First-principles data

## otherwise H-covered Si(001)-2×1, band of the umbrella of GeH3 bonded to Ge (one mode per cell) at the reacting site before the step GeH3* → GeH* + H2(g) (at the two atoms of one dimer (Ge-GeH3 and Ge-H)), 2.4 nm² cell
PBEsol results
remark: not checked against measurements
per-cell infrared absorption intensity for light polarized normal to the surface: 94 km/mol

## (0001) face of beta-Si3N4 carrying 6.0 NH2 sites and 6.0 NH sites per nm², band of the antisymmetric N-H stretch of weakly hydrogen-bonded NH2 bonded to Si (one mode per cell) at the reacting site after the step N-H* + HfCp(NMe2)3 → N-Hf(C5H5)(NMe2)2* + HNMe2, 1.5 nm² surface cell
r2SCAN+rVV10 results
remark: not checked against measurements; the product may have lower forms
per-cell infrared absorption intensity for light polarized normal to the surface: 6.7 km/mol

## amorphous SiO2 slab bearing 4.1 OH per square nanometer of surface, band of the rock of CH3 bonded to Si (mixed with the antisymmetric Si-C stretch of CH3 bonded to Si; the 2nd highest in wavenumber of 3 such; 2 modes per cell) at the reacting site after the step O-H* + SiMe3(OEt) → O-SiMe3* + EtOH, 1.5 nm² surface cell
r2SCAN+rVV10 results
remark: not checked against measurements; one small patch, and a learned potential made the glass; the product may have lower forms
per-cell infrared absorption intensity for light polarized normal to the surface: 10 km/mol

## hydroxylated α-Al2O3(0001), with 15.3 bridging OH per nm², band of the Al-O stretch of OH bonded to two Al and Hf (mixed with the skeletal bend at Al bonded to six O; the higher in wavenumber of 2 such; one mode per cell) at the reacting site after the step O-H* + O-HfCl3* → (O)2HfCl2* + HCl (earlier: HfCl4 binds at O-H and loses Cl as HCl), 1.4 nm² cell
PBEsol results
remark: not checked against measurements; the product may have lower forms; less sure, as it couples to atoms that were held
per-cell infrared absorption intensity for light polarized normal to the surface: 8.3 km/mol

## H-passivated Ge(001)-2×1, band of the bend of GeH bonded to two Ge (the higher in wavenumber of 2 such; one mode per cell) at the reacting site after the step H* + H* → H2(g) (with both atoms from the first of two neighbouring top atoms that aren't dimerised (GeH-H and GeH-H); each site atom also has an outer H), 2.6 nm² surface cell
rev-vdW-DF2 results
remark: not checked against measurements; the product may have lower forms
per-cell infrared absorption intensity for light polarized normal to the surface: 0.1 km/mol

## AlN(10-10), with one NH2 on each top Al and one H on each top N, band of the wag of CH2 bonded to C and N (2 modes per cell) at the reacting site after the step N-H* + Hf(NEtMe)4 → N-Hf(NEtMe)3* + HNEtMe, 0.9 nm² cell
r2SCAN+rVV10 results
remark: not checked against measurements; noisy force constants; the product may have lower forms
per-cell infrared absorption intensity for light polarized normal to the surface: 0.4 km/mol

## HfO2(-111) (monoclinic, clean surface), band of the antisymmetric deformation of CH3 bonded to N (mixed with the umbrella of CH3 bonded to N; the higher in wavenumber of 2 such; 2 modes per cell) at the reacting site after the step SiMe3(NMe2) → SiMe3* + NMe2*, 1.3 nm² surface cell
rev-vdW-DF2 results
remark: not checked against measurements; the product may have lower forms
per-cell infrared absorption intensity for light polarized normal to the surface: 4.7 km/mol